{"formula": "vanadium disilicide", "case": "(0001)-cut slab, about 11 Å thick, with Mo for the outermost V", "xc": "DFT-PBEsol", "remark": "doubtful", "mean distance to the nearest neighbour [Å]": 2.476, "height between the outermost atoms [Å]": 8.645, "distance from a replaced site to the nearest atom of the rest of the film [Å]": 2.436}
{"formula": "orthorhombic ordered PtGe₀.₅Si₀.₅", "sg": "Pmc2₁, orthorhombic", "case": "Cu_Pt (next to 4 Ge, 4 Pt and 2 Si), 1 in 16", "xc": "DFT-PBE", "density of states within about 0.4 eV of the Fermi level [states/eV per atom]": 0.272}
{"formula": "monoclinic ordered LiSi₀.₅Ge₀.₅TaO₅", "sg": "C2, monoclinic", "xc": "DFT-PBEsol", "volume [Å³/atom]": 12}
{"formula": "monoclinic ordered Hf₀.₅Ti₀.₅O₂", "sg": "P2/c, monoclinic", "xc": "PBE+U", "volume [Å³/atom]": 13}
{"formula": "B1 scandium phosphide", "xc": "DFT-HSE06", "calculated gap between filled and empty levels [eV]": 0.000}
{"formula": "tetragonal ordered AlSb₀.₅As₀.₅", "sg": "P-4m2, tetragonal", "case": "Se_As, 1 in 8", "xc": "vdW-DF-cx", "remark": "doubtful: it includes the strain energy of another functional's geometry", "substitution energy [eV]": 0.4}
{"formula": "ScGa2AlN4", "sg": "P-42m", "case": "Ge substituting for Al, 1 in 4", "xc": "DFT-PBE", "lattice constant a [Å]": 4.651, "lattice constant c [Å]": 4.561, "mean distance from the doped site to its 4 nearest neighbours [Å]": 1.925, "change in volume per atom [%]": 1.341}
{"formula": "rhombohedral ScCdInO₄", "sg": "R3m, rhombohedral", "xc": "DFT (LDA)", "lattice constant a [Å]": 3.415, "lattice constant c [Å]": 27.45}
{"formula": "sphalerite-type cadmium telluride", "case": "(110) surface, 11.4 Å film", "xc": "rSCAN", "remark": "doubtful: it includes the strain energy of another functional's geometry", "surface energy [J/m2]": 0.3}
{"formula": "GeSb2SeTe3", "case": "sheet", "xc": "DFT (LDA)", "remark": "doubtful", "electron affinity [eV]": 4.4}
{"formula": "In6TeSe2S3", "sg": "Cm", "case": "sheet, 1 layer", "xc": "DFT-HSE06", "remark": "doubtful", "ionization energy [eV]": 6.7}
{"formula": "zinc-blende BeS", "sg": "F-43m", "xc": "DFT (LDA)", "volume [Å³/atom]": 14}